First-principles data

* YNbO4 (P2/c), (001) surface, 7.9 Å film: PBEsol E_surf 0.99 J/m^2